DFT results

We ran PBE+D3(BJ) on Cs2Zn3N2Se (P6/mmm) (remark: doubtful: it includes the strain energy of another functional's geometry) and found that its formation enthalpy is -0.11 eV per atom.
When antiperovskite Ca3SnO (Pm-3m) (+4.5% shear strain between [001] and [110]) is calculated with PBEsol (remark: without LO-TO splitting), the highest phonon wavenumber at q = 0 (without LO–TO splitting) is 302 cm^-1.
We ran non-SCC DFTB (tight binding) on C1 Si1 (P6₃/mmc) (+2% strain along the [112̄0] axis, no transverse cell relaxation) and found that its E_strain is 9.235 meV/atom and its uniaxial stress (tension positive) is 12.63 GPa.
We ran WC on C1 Ge2 Si1 (Pmm2) (remark: without LO-TO splitting) and found that its highest phonon wavenumber at q = 0 (without LO–TO splitting) is 761 cm^-1.
When O4 V1 W1 (Cmmm) is calculated with PBE, the density is 7.614 g cm⁻³, the average nearest-neighbor distance ⟨d_NN⟩ is 1.966 angstrom, the lattice parameter a is 6.644 angstrom, the b-axis length is 6.852 angstrom, the unit-cell parameter c is 2.862 angstrom and the mean distance d_avg of the 6 nearest atoms from the V site is 1.990 angstrom.
We ran HSE06@PBE on ordered Cd₀.₂₅Zn₀.₇₅Te (P4̄3m) and found that its calculated smallest valence-to-conduction band gap at the same k-point is 1.935 eV.
We ran HSE06@PBE on BaAlSiH (P3m1) (+2% biaxial strain in the (10-10) plane) and found that its calculated smallest valence-to-conduction band gap at the same k-point is 1.596 eV.
When Cr2 Hf1 N3 (I4/mmm) is calculated with PBEsol, the density of electronic states g(E) within roughly 0.2 eV on either side of the Fermi level is 0.464 states/eV per atom and the near-E_F spin polarization is 37.80 %.
When In2GaAlP4 (P-4m2) (-1% biaxial strain in the (001) plane) is calculated with LDA, the harmonic mean of the directional hole effective masses is 0.198 mₑ.
When ordered Cs₀.₅Rb₀.₅I (P3̄m1) (in the unit cell of CsRbBr₂) is calculated with PBE, the lowest q = 0 optical phonon frequency ν_opt (minus sign if imaginary) is 59.42 cm^-1.
When a sheet of Nb2 S8 Ta1 V1 (isotropic in-plane strain of +2.4%) is calculated with WC, the calculated energy gap is 0.00 eV.
When Bi-IV ((100) in-plane biaxial strain of +1%) is calculated with PBEsol, the distance from Bi to its farthest first-shell neighbor is 3.666 angstrom and the relative change in the (100) interplanar spacing is -1.262 %.